First-principles data

r2SCAN+rVV10 run on MeOH adsorbed on α-cristobalite SiO2(101) with 2.4 OSiMe3 and 2.4 OH per nm², coverage 0.61 per nm², intact (remark: one of several forms of this termination) finished: shortest donor-H-to-acceptor distance in O-H···O hydrogen bonds from the surface = 1.71 Å, largest-magnitude change in O-H bond length on adsorption (signed) = 0.008 Å, largest-magnitude change in C-O bond length on adsorption (signed) = 0.007 Å, largest-magnitude change in C-H bond length on adsorption (signed) = -0.006 Å
r²SCAN run on Ga dangling bond (backed by three N) with added F near the interface of SiO2 on the polar faces of GaN, interface 1 (SiO2 on Ga-polar GaN(0001)), 0.6 Å into the GaN (remark: one site in one model; the site was built around H, so may be tight; a lower structure may be missing; not checked against measurements) finished: reaction energy ΔE of passivation by atom exchange with F2 molecules, for a Fermi level in the middle of the GaN band gap (ΔE < 0 if exothermic) = -3.57 eV, passivation reaction energy (negative if exothermic) from HF, releasing 1/2 H2 (Fermi level at mid-gap of GaN) = -0.75 eV
r2SCAN+rVV10 run on dimerized Si0.5Ge0.5(100) (2×1) with one H at each end of every dimer, after O adsorption at an areal density of 0.8 atoms per nm², removal of one surface atom as SiO(g), A = 1.23 nm² per surface cell (remark: not checked against measurements; a rebuilt layer, which a real surface needn't reach; an upper bound; one random arrangement of the alloy) finished: removal energy at the easiest site found, with any ligands taken from the surface = 4.85 eV
harmonic transition-state theory on r2SCAN+rVV10//rev-vdW-DF2 run on ZnI + H → Zn + HI (all species adsorbed on Cu(111)) (remark: the same calculation in rev-vdW-DF2 missed its lab check on barriers; only an estimate, as no saddle converged) finished: base-10 logarithm of the per-site reverse rate constant in s⁻¹ at 300 °C and unit coverages = 12.4
r2SCAN+rVV10 run on model native oxide of Mo: a-MoO3, 4.1 OH nm⁻², reaction C2H5O* → C2H4 + OH* at a full inhibitor layer of ethanol (bound by EtOH + OH* → C2H5O* + H2O; 3.4 per nm²), slab cell with a surface area of 1.46 nm² (remark: this method missed its lab check on layers' densities and losses; one patch of a glass that a learned potential made) finished: E_rxn, separated final state = 1.05 eV
rev-vdW-DF2//r2SCAN+rVV10 run on clean (001) surface of silicon with 2×1 periodicity, reaction Sb (second layer) + Si (top layer) → Sb (top layer) + Si (second layer) (direct exchange between the top two layers; the two bonded atoms swap places directly, with no adatom or vacancy to help), lateral cell area of 2.36 nm² (remark: not checked against measurements; a bare dimer is flat rather than buckled in some state) finished: reaction energy = -1.08 eV
PBEsol on r2SCAN geometries run on SiC in F-43m, B on Si's site at the extrinsic stacking fault on (111), charge -1 (remark: not checked against measurements) finished: dopant segregation energy at the site closest to the fault plane, taken from the side of the polar fault with the lower dopant energy, negative values meaning segregation is favored = 0.107 eV, dopant segregation energy at the most favorable site near the fault, taken from the side of the polar fault with the lower dopant energy, negative values meaning segregation is favored = 0.016 eV
ωB97X-D3(BJ) run on gaseous Rh(NH2)3⁻, doublet, anion of: triamidorhodium finished: ZPVE = 2.002 eV
r2SCAN+rVV10 run on H:Si(111) surface, reaction AsH3(g) + H* → AsH2* + H2(g) (exchange with a surface group; the two bonds swap partners) at a surface Si atom, lateral cell size 1.15 nm² finished: μz(TS) − μz(initial surface) per cell with z pointing out of the surface = -0.01 e Å, Hirshfeld atomic charge q of the Si reaction center at the transition state = 0.06 e, Hirshfeld atomic charge q of the As reaction center at the transition state = 0.11 e, shift in the cell's dipole toward the vacuum after the step and purge of any gaseous product, referenced to the pre-step surface = -0.01 e Å
GGA-PBEsol run on polar o-HfO2 co-doped on the cation sublattice with In (12.5%) and Nb (12.5%), unstressed, one Hf24In4Nb4O64 special quasi-random structure, single-domain, long axis labelled 1, positive 3 along the polarization relative to the fluorite parent phase (remark: not checked against measurements) finished: piezoelectric coefficient e33 = -1.55 C/m2, piezoelectric coefficient e31 = -2.38 C/m2, piezoelectric coefficient e32 = -1.60 C/m2, piezoelectric coefficient e15 = -0.36 C/m2, piezoelectric coefficient e24 = 0.70 C/m2
r2SCAN-D4/SMD//B3LYP-D4 run on aqueous Si-Si hydrolysis in SiGe modeled as the SiH(GeH3)2-SiH3 cluster, model with 3 extra explicit waters, reacting directly in pure water without forming an adduct (remark: this method missed its lab check) finished: Gibbs free energy of association of the separated reactants into the reactant complex at 25 °C = 19.9 kJ mol⁻¹, Gibbs energy change ΔG at 25 °C on going from the separate reactants to the first transition state (in which Si–O forms, Si–Si breaks and H is transferred) = 144.0 kJ mol⁻¹, intermediate free energy referenced to the free reactants (bond broken, entering group bonded to the centre, 25 °C) = 123.4 kJ mol⁻¹, relative Gibbs energy of the post-reaction complex (25 °C, separated reactants as zero) = -31.1 kJ mol⁻¹
r²SCAN run on am-In2O3, In atom (neighbours O at 2.07, 2.09, 2.17, 2.18 and 2.30 Å; nearest metal In at 3.14 Å; 5.12 Å from the defect) at an O vacancy holding one H (charge 0; as H on metal; the missing O was bonded to 3 In; nearest metals In at 1.6 Å, In at 2.1 Å, In at 2.4 Å, In at 3.1 Å and In at 3.8 Å) (remark: not checked against measurements; a learned potential made the glass; this method's Ga and In couplings were 30 to 70% too small in two measured radicals; the isotropic part lacks core polarization; this form is never the stable one in HSE06) finished: isotropic hyperfine constant A_iso of ¹¹⁵In = 117 MHz, smallest-magnitude principal value of the ¹¹⁵In hyperfine tensor = 114 MHz, ¹¹⁵In HFCC (intermediate-magnitude principal component) = 115 MHz, principal hyperfine parameter Aii of ¹¹⁵In (largest in magnitude) = 123 MHz
PBE0-D3(BJ) run on gaseous AuMe(PMe3) finished: electric dipole moment = 5.89 D, energy of the highest occupied molecular orbital = -6.22 eV, calculated ε_LUMO − ε_HOMO = 5.80 eV, ZPE = 393.7 kJ mol⁻¹, S°_298 = 426 J/(mol K), harmonic frequency of the mode with the highest IR intensity = 975 1/cm
HSE06 on r2SCAN geometries run on In-Ga-O in the amorphous phase (In:Ga at. ratio 2:1), In atom (neighbours O at 2.12, 2.12, 2.13, 2.21 and 2.21 Å; nearest metal In at 3.15 Å; 2.12 Å from the defect) at an O vacancy (charge +1; the missing O was bonded to 2 In and 1 Ga; nearest metals In at 1.8 Å, In at 2.1 Å, Ga at 2.6 Å, Ga at 3.2 Å and Ga at 3.4 Å) (remark: not checked against measurements; a learned potential made the glass; this method's Ga and In couplings were 30 to 70% too small in two measured radicals; the isotropic part lacks core polarization; this form is never the stable one in HSE06) finished: isotropic hyperfine constant A_iso of ¹¹⁵In = 445 MHz, smallest-magnitude principal value of the ¹¹⁵In hyperfine tensor = 410 MHz, ¹¹⁵In HFCC (intermediate-magnitude principal component) = 414 MHz, principal hyperfine parameter Aii of ¹¹⁵In (largest in magnitude) = 511 MHz
ωB97X-D3(BJ) run on gaseous MoO2Cl(NEtMe), name: chloro(ethylmethylamido)dioxomolybdenum finished: net Hirshfeld charge on the Mo atom = 0.87 e, Hirshfeld charge per O atom = -0.36 e, net Hirshfeld charge on the Cl atom = -0.22 e, NMeEt ligand charge (Hirshfeld) = 0.06 e
harmonic transition-state theory on rev-vdW-DF2 run on the reaction SiCl3I* → SiCl3* + I* on Si-terminated MnP-type RhSi(011) (axes b < a < c) (remark: this method missed its lab check on barriers; only an estimate, as no saddle converged) finished: log10 of the forward rate coefficient in s⁻¹ at 200 °C = 11.0, log10 of the forward rate coefficient in s⁻¹ at 300 °C = 11.3, log10 of the forward rate coefficient in s⁻¹ at 400 °C = 11.5, base-10 logarithm of the per-site reverse rate constant in s⁻¹ at 300 °C and unit coverages = -0.7, reactive sticking coefficient at 300 °C (log10) = -0.2